Simulation summary

RuNiSi2 (space group P2_1, no. 4) | MACE-MPA-0 (machine-learned potential) | bulk modulus B 199 GPa
InGa2Al3P6 (space group Cm) | GFN1-xTB (tight binding) | bulk modulus B 70 GPa
PdPtS2 (space group P2/m) | DFT (PBE) | bulk modulus B 115 GPa
Co2NiAg (space group P3m1, no. 156) | EAM (force field) | bulk modulus B 142 GPa
CoCuGaAs (space group Pmn21) | PET-OMat-S (machine-learned potential) | bulk modulus B 114 GPa
Cd4Se2STe (space group Pm) | PET-OMat-S (machine-learned potential) | bulk modulus B 43 GPa
ordered Cd0.5Zn0.5O (space group Pmc2_1, no. 26) | DFT (PBE) | bulk modulus B 108 GPa
Cr2CO (space group P-6m2, no. 187) | DFT (PBE) (remark: doubtful) | bulk modulus B 290 GPa
Pt7Au (space group Fm-3m) | SevenNet-l3i5 (machine-learned potential) | bulk modulus B 228 GPa
In4P2AsSb (space group Pmm2) | r²SCAN+D3(BJ)-ATM | bulk modulus B 60 GPa
NaCl-type SnTe | DFT (PBEsol) | bulk modulus B 49 GPa [lab value: bulk modulus 42 GPa (rock-salt)]
CuNiSn8 (space group C222, no. 21) | PET-OMat-S (machine-learned potential) | bulk modulus B 43 GPa
low-cristobalite AlPO4 (space group C222_1, no. 20) | DFT (PBEsol) | bulk modulus B 11 GPa [lab value: AlPO4 (berlinite, P3121): bulk modulus 36 GPa (single crystal, isothermal, K' assumed 4, diamond anvil cell XRD)]
YScCl6 (space group R3, no. 146) | PET-OMAD-S+D3(BJ) (machine-learned potential) | bulk modulus B 15 GPa
K2HCl (space group R-3m, no. 166) | PET-OMAD-S (machine-learned potential) | bulk modulus B 15 GPa
In2GaAlAs4 (space group Pmm2) | r²SCAN+D4 | bulk modulus B 68 GPa
zinc-blende InSb (space group F-43m) | PET-OMat-S (machine-learned potential) | bulk modulus B 37 GPa [lab value: bulk modulus 47 GPa (zincblende)]
B4P3N (space group P-43m, no. 215) | DFT (PBEsol) | bulk modulus B 196 GPa
ScBi2AlO6 (space group R3, no. 146) | r2SCAN meta-GGA | bulk modulus B 108 GPa
ordered Sc0.4In0.2Al0.4N (space group R3m, no. 160) | PET-OMat-S (machine-learned potential) | bulk modulus B 202 GPa
B1 PbS | AM05 | bulk modulus B 56 GPa [lab value: bulk modulus 52.9 GPa]
alpha-Sn (space group Fd-3m) | PET-MAD-S 1.6 (machine-learned potential) | bulk modulus B 38 GPa [lab value: bulk modulus 42.5 GPa (semiconducting form)]
ordered Hf0.75Zr0.25PtGe (space group P-43m, no. 215) | DFT (PBEsol) | bulk modulus B 164 GPa
Zr2Ti2VN5 (space group Immm, no. 71) | PET-OMat-S (machine-learned potential) (remark: not the ground state) | bulk modulus B 242 GPa
BaPbSn2S4 (space group C2/m, no. 12) | PET-OMat-S (machine-learned potential) | bulk modulus B 37 GPa
InGaAlPAs2 (space group Pm, no. 6) | PET-MAD-S 1.6 (machine-learned potential) | bulk modulus B 66 GPa
Ni3RuAl4 (space group Im-3m, no. 229) | r2SCAN meta-GGA | bulk modulus B 189 GPa
GaAl2PSb2 (space group P3m1) | PET-OMat-S+D3(BJ) (machine-learned potential) | bulk modulus B 60 GPa
Cs4SnPb3Br12 (space group Im-3m, no. 229) | PET-OMat-S+D3(BJ) (machine-learned potential) | bulk modulus B 21 GPa
BeGeAsP (space group I2_12_12_1, no. 24) | PET-MAD-S 1.6 (machine-learned potential) | bulk modulus B 76 GPa
In2GeSiO7 (space group Cm, no. 8) | MACE-MPA-0 (machine-learned potential) | bulk modulus B 129 GPa
ScTiB4 (space group Immm, no. 71) | PET-OMat-S (machine-learned potential) | bulk modulus B 208 GPa